formula, space group, system, functional, remark, result
Cd4Se3S, Pmn2_1, "point defect F(Se), 4b position, fractional coordinates 0.25, 0.33, 0.12, optimal growth conditions for forming the defect", r2SCAN+rVV10 with HSE06 band edges, further charges may be stable, charge-state +1 formation energy (E_F at the VB maximum) -0.21 eV; charge-state -1 formation energy (E_F at the VB maximum) 3.17 eV
α-quartz SiO2, P3221, C on O's site next to N on O's site, hybrid DFT (HSE06), C_O–N_O(+3) may not be converged; the host may rearrange around C_O–N_O(+3), (3+/+) defect level above the top of the valence band 1.10 eV; (3+/+) defect level below the bottom of the conduction band 6.68 eV